DFT results

Formula	Space group	Theory	Cell volume per atom [A^3/atom]
BiAs3S6	P21/m	PET-MAD-S 1.6+D3(BJ) (machine-learned potential)	23